DFT results

NiZrSiH (P-6m2) by PBEsol → net spin moment 0.00 μB/atom
MgGeN2 (Pmc21) by r2SCAN → net spin moment 0.00 μB/atom
IrLi (P-6m2) by PBEsol → net spin moment 0.00 μB/atom
Au2MgY (Fm-3m) by PBE → net spin moment 0.00 μB/atom
PtLi2H2 (I4/mmm) by r2SCAN → net spin moment 0.00 μB/atom
YC (C2/m) by r2SCAN → net spin moment 0.00 μB/atom
OsRe2Mo5 (Pmm2) by r2SCAN → net spin moment 0.00 μB/atom
Pt3AgO6 (Cmmm) by r2SCAN (remark: the magnetic order is undecided) → net spin moment 0.06 μB/atom
Nb3TaNd4O16 (P2) by r2SCAN (remark: 4f moments left out) → net spin moment 0.00 μB/atom
HgNa3 (Fm-3m) by r2SCAN → net spin moment 0.00 μB/atom
SnKSb (P3m1) by r2SCAN+rVV10 → net spin moment 0.00 μB/atom
TlNaSe2 (I-42d) by r2SCAN → net spin moment 0.00 μB/atom
Sr3AsN (Cmcm) by r2SCAN+rVV10 → net spin moment 0.00 μB/atom
SrAg (Cmcm) by PBE → net spin moment 0.00 μB/atom
MnSiP (Aea2) by r2SCAN → net spin moment 0.00 μB/atom
TlZn2Sb2 (I4cm) by r2SCAN → net spin moment 0.00 μB/atom
TaO2I (Cmcm) by rev-vdW-DF2 → net spin moment 0.00 μB/atom
orthorhombic FeHoO3 by r2SCAN (remark: 4f moments left out) → net spin moment 0.00 μB/atom; vs observed: saturation moment per atom = 0.0082 μB (orthoferrite, in a saturating field, weak ferromagnetic moment of canted antiferromagnet)
Ti2Sb (I4/mmm) by r2SCAN → net spin moment 0.00 μB/atom
LuCs2F5 (Amm2) by PBE0 → net spin moment 0.00 μB/atom
Cu2Sr2Li9N5 (Cmmm) by r2SCAN → net spin moment 0.00 μB/atom
SrLaAlSnO6 (R3) by HSE06 → net spin moment 0.00 μB/atom
OsTc2Ta2Zr (Cmmm) by r2SCAN → net spin moment 0.00 μB/atom
ScRu2Si2 (I4/mmm) by r2SCAN+rVV10 → net spin moment 0.00 μB/atom